Computed values

Calculations on the reaction Co(acac)* + H* → Co* + Hacac* on Co(0001) (Hacac: acetylacetone (enol), acac: acetylacetonate) with optB88-vdW//rev-vdW-DF2 (remark: this method puts whole depositions too far uphill) yield a reaction energy (each species adsorbed separately) of 0.76 eV.
With r²SCAN+rVV10, we obtain for the etch step HBr(g) → Br (on 3 Ru) + H (on 3 Ru) (HBr breaking its H-Br bond) on adsorbate-free Ru(0001) (simulation cell with a 1.01 nm² cross-section parallel to the surface) (remark: not checked against measurements) a reaction energy (from the separated reactants to the product) of -2.89 eV.
Calculations on SiCl2I2* ⟶ SiClI2* + Cl* at the Ni-terminated (100) facet of δ-phase Ni2Si (lattice constants b < a < c) with rev-vdW-DF2 (remark: not checked against measurements; a bond is so stretched that an adsorbate may be little more than its pieces) yield a reaction energy (each species adsorbed separately) of -1.59 eV.
Calculations on the reaction O-H* + SiMe2(NMe2)2 → O-SiMe2(NMe2)* + HNMe2 (first ligand exchange) on non-crystalline SiO2 with 4.1 surface OH per nm² (cell cross-section 1.45 nm² parallel to the surface) with r²SCAN+rVV10 (remark: not checked against measurements; one patch of a glass that a learned potential made; other bonds change too) yield a reaction energy (from the separated reactants to the separated products) of -0.95 eV, a reaction energy (from the separated reactants to the adsorbed products, before desorption) of -1.82 eV and a desorption energy of the gaseous product of 0.87 eV.
With r²SCAN+rVV10//rev-vdW-DF2, we obtain for the reaction RuCl2(CO)3* + Si* → RuCl(CO)3* + SiCl* on Ru/Si-terminated CsCl-type RuSi(110) (remark: this method puts whole depositions too far uphill) a reaction energy (each species adsorbed separately) of -1.03 eV.
Calculations on the dissociation of adsorbed SiClI2 into adsorbed SiClI and I on Si/Ti-terminated C54 TiSi2(131) (a < b < c setting) with RPBE//rev-vdW-DF2 (remark: not checked against measurements) yield a reaction energy (each species adsorbed separately) of -1.13 eV.
With optB88-vdW//rev-vdW-DF2, we obtain for the reaction SiCl2F* → SiClF* + Cl* on Si-terminated tetragonal WSi2(112) (remark: not checked against measurements) a reaction energy (each species adsorbed separately) of -0.25 eV.
Calculations on the reaction CH2NCH* → CH2NC* + H* on Mo/N-terminated β-Mo2N(001) with optB88-vdW//rev-vdW-DF2 (remark: not checked against measurements; the program warned about an electronic state) yield a reaction energy (each species adsorbed separately) of 0.22 eV.
Calculations on the ligand transfer O* + SF4 → O-SF3* + F*, which hands F to a top Hf atom (originally bonded to 5 O) on bare amorphous HfO2 (1.19 nm² cell) with ωB97M-V//r²SCAN+rVV10 (remark: not checked against measurements; one patch of a glass that a learned potential made) yield a reaction energy (from the separated reactants to the product) of -2.79 eV.
With rev-vdW-DF2, we obtain for the dissociation step *RhH(PF3) → *RhH + *PF3 on the (111) facet of Rh (remark: this method puts whole depositions too far uphill; a ligand is bound by another atom than usual) a reaction energy (each species adsorbed separately) of 0.07 eV.
Calculations on the reaction Ni(CH3CH(CH3)NCHCNCH(CH3)CH3)(iPr-dad)* → Ni(iPr-dad)* + CH3CH(CH3)NCHCNCH(CH3)CH3* on Si-terminated NiSi2(111) (iPr-dad: 1,4-diisopropyl-1,4-diazabutadiene) with r²SCAN+rVV10//rev-vdW-DF2 (remark: this method puts whole depositions too far uphill) yield a reaction energy (each species adsorbed separately) of -0.71 eV.
Calculations on the ligand transfer F* + CCl4 → Cl* + CFCl3, which hands Cl to a top Al atom (originally bonded to 3 O and 3 F) on fluorinated α-Al2O3(0001), with 15.3 F per nm² (1.37 nm² cell) with ωB97M-V//r²SCAN+rVV10 (remark: not checked against measurements) yield a reaction energy (from the separated reactants to the separated products, in the surface's lowest form found) of 0.85 eV.
With rev-vdW-DF2, we obtain for loss of one Cl atom from adsorbed SiCl3F to the surface, forming SiCl2F* and Cl*, on Si-terminated NbSi2(10-12) (remark: not checked against measurements) a reaction energy (each species adsorbed separately) of -1.10 eV.
Calculations on the reaction Ru(tmm)(CO)3 → Ru(tmm)(CO)2* + CO (Ru(tmm)(CO)3 = tricarbonyl(trimethylenemethane)ruthenium) at a full inhibitor layer of acetic acid (bound by AcOH + OH* → C2H3O2* + H2O; 3.9 per nm²) on amorphous Ta2O5 with 4.7 OH per nm² (1.27 nm² cell) with HSE06-D3(BJ)//r²SCAN+rVV10 (remark: not checked against measurements; one patch of a glass that a learned potential made; the reference layer relaxed to a lower form; the separated products may be too high; the slab has a lower form) yield a reaction energy (from the separated reactants to the separated products) of 0.51 eV.
With rev-vdW-DF2//r²SCAN+rVV10, we obtain for the reaction O-H* + SiMe3(NMe2) → O-SiMe3* + HNMe2 (SiMe3(NMe2) = (dimethylamino)trimethylsilane) on wurtzite ZnO(0001) surface hydroxylated with 5.6 OH/nm² at bridging sites (cell footprint 1.08 nm²) (remark: not checked against measurements; the polar slab has an unscreened field) a reaction energy (from the separated reactants to the adsorbed products) of -1.30 eV, a reaction energy (from the separated reactants to the separated products) of -0.81 eV, a reaction energy (from the separated reactants to the separated products, with the surface annealed) of -0.87 eV and a desorption energy of the gaseous product of 0.50 eV.
With r²SCAN+rVV10//rev-vdW-DF2, we obtain for the reaction CHC(O)CHC* → CCHCO* + CH* on Mo(110) (remark: not checked against measurements) a reaction energy (each species adsorbed separately) of -0.64 eV.
Calculations on RhCl(PF3)(ads) → RhCl(ads) + PF3(ads) on RhSi(011) with Si termination, MnP structure type, axes b < a < c with rev-vdW-DF2 (remark: this method puts whole depositions too far uphill) yield a reaction energy (each species adsorbed separately) of 0.52 eV.
Calculations on the reaction [C2H3O2]* + WF6 → F* + [C2H3O2]WF5 at a full inhibitor layer of acetic acid (bound by AcOH + NH2* → C2H3O2* + NH3; 4.3 per nm²) on a-Si3N4 slab terminated by NH2 (4.3 nm⁻²) and NH (4.3 nm⁻²) (cell footprint 1.16 nm²) with HSE06-D3(BJ)//r²SCAN+rVV10 (remark: not checked against measurements; its edge-sharing tetrahedra may be unusually reactive; one patch of a glass that a learned potential made; the slab has a lower form) yield a reaction energy (from the separated reactants to the separated products) of 0.14 eV.
Calculations on surface decomposition of SiBr3N(CH3)2* to SiBr2N(CH3)2* + Br* on the Si termination of tetragonal-phase MoSi2(112) with RPBE//rev-vdW-DF2 (remark: not checked against measurements) yield a reaction energy (each species adsorbed separately) of -1.42 eV.
Calculations on the reaction SnH2* → Sn* + H2(g) (elimination from an adsorbed fragment; the group's H leaves with one of its own H atoms) bridging neighbouring atoms of two dimers in one row (Ge and Ge) on Ge-terminated Si(001)-(2×1), clean apart from the reaction site, with Ge as the top atomic layer (cell cross-section 2.36 nm² parallel to the surface) with r²SCAN+rVV10 (remark: not checked against measurements; the initial surface has a lower form; the surface rearranged as it relaxed) yield a reaction energy (to the separated products) of -0.21 eV and a reaction energy (to the adsorbed products, before desorption) of -0.29 eV.
Calculations on CuI* → Cu* + I* on Al-terminated θ-CuAl2(001) with RPBE//rev-vdW-DF2 (remark: this method puts whole depositions too far uphill; the surface itself rearranges) yield a reaction energy (each species adsorbed separately) of 0.34 eV.
Calculations on the surface reaction Si2Cl6(ads) → SiCl2SiCl3(ads) + Cl(ads) on Ni/Si-terminated NiSi(111) with 2.6 Si adatoms per nm² (1.16 nm² of surface per periodic cell) with rev-vdW-DF2 (remark: not checked against measurements) yield a reaction energy (each species adsorbed separately) of -0.93 eV.
Calculations on the reaction WHCp2* → WCp2* + H* on W(110) with r²SCAN+rVV10//rev-vdW-DF2 (remark: this method puts whole depositions too far uphill) yield a reaction energy (each species adsorbed separately) of -0.31 eV.
Calculations on the reaction Si-O + CH3OH → Si-OCH3 + H-O of one molecule with one Si-O bond in low-k organosilicate glass (SiCOH) with a 2:3 CH3:Si ratio (Si27C18O45H54 supercell) (averaged over 3 representative bonds) with r²SCAN+rVV10 (remark: this method missed its lab check on reaction energies; the glass is a bond-switching model) yield a reaction energy (from the free gas and the empty glass, negative if favourable) of 0.07 eV.